crystal  symmetry  case  method  remark  result
LiGeBS4  I-4  -  r2SCAN+rVV10  -  formation energy from the elements -0.71 eV per atom
cubic antiperovskite Ca3PbN  -  -  r²SCAN  -  crystal density 4.81 g/cm³; cohesive energy E_c 3.70 eV per atom; N(E_F) 0.55 per eV per atom
Mo2 Re1 Ta5  P4mm  -  r²SCAN  -  net magnetization 0.00 Bohr magnetons per atom
Ho1 Na1 O6 Ti2  Pbcm  -  HSE06  4f levels left out  calculated direct band gap 4.56 eV
ordered InGa0.5Al0.5O3  P-6m2  -  HSE06  -  calculated energy gap 3.59 eV
Ca1 Cu3 Zn2  Cccm  -  r2SCAN, for the best-conducting or the mean polarisation  -  E_pl of the lowest plasmon mode (best-conducting or average polarization) 12.18 eV
Na1 Sc1 Se2  R-3m  -  r2SCAN+rVV10  -  static relative permittivity 14.8
cesium dibromoiodate(I)  Pnma  temperature: 300  r2SCAN+rVV10  -  four-phonon scattering fraction for heat-carrying modes at 300 K from the Boltzmann transport equation with r2SCAN 18 %; κ-weighted median phonon MFP (r2SCAN, BTE, 300 K) 4.1 nm
NaTlB2S6  P1  -  HSE06  -  E_g^HSE06 2.90 eV
RbB2F7  Pc  -  r2SCAN+rVV10  -  calculated direct band gap 9.24 eV
Al1 I1 Mg1 Te2  P3m1  -  HSE06 with spin-orbit coupling where it matters  -  average electron effective mass 0.38 mₑ
ZnP2S3  P3  -  r2SCAN+rVV10  -  net magnetization 0.00 Bohr magnetons per atom
ordered PdGa0.5Al0.5  Fm-3m  wavelength: 633, thickness: 10  PBEsol, from the optical spectrum  -  plasma frequency of the Drude term 7.89 eV
Be1 Sc1 Si1  P-6m2  -  PBE  -  crystal density 3.01 g/cm³; energy relative to competing phases -26 meV per atom; cohesive energy E_c 4.74 eV per atom; N(E_F) 0.40 per eV per atom
Zn5SbTe3Br  P1  -  r²SCAN  -  crystal density 5.28 g/cm³; energy relative to competing phases 29 meV per atom; cohesive energy E_c 2.29 eV per atom
Na2ZnNi3O8  C2/m  temperature: 300  r2SCAN+U  -  phonon thermal conductivity κ_ph in the direction where it is highest, from the Boltzmann equation with r2SCAN+U at 300 K 8.01 W m⁻¹ K⁻¹; κ_l,avg (300 K, isotopically pure, BTE, r²SCAN+U) 6.05 W m⁻¹ K⁻¹; r2SCAN+U BTE 4ph share of heat-carrying phonon scattering at T = 300 K 18 %; mean free path at which the normalized cumulative κ_ph reaches 0.5 at 300 K in r²SCAN+U BTE calculations 15.0 nm